Simulation summary

Within r2SCAN meta-GGA, iridium incorporated on the germanium sublattice in ordered Ge0.25Si0.75 in P-4m2, no. 115 (an ordered alloy) (remark: may be far off, from a poor partition) is found to have a Bader charge of the Ir atom (defect charge +1) of -1.95 e, a Bader charge of the Ir atom (defect charge 0) of -2.13 e and a Bader charge of the Ir atom (defect charge -1) of -2.18 e.

Iridium incorporated on the aluminum sublattice in zinc-blende AlAs was studied in r2SCAN meta-GGA (remark: this charge state isn't settled), where its Bader charge of the Ir atom (defect charge 0) equals -0.24 e and its Bader charge of the Ir atom (defect charge -1) equals -0.22 e.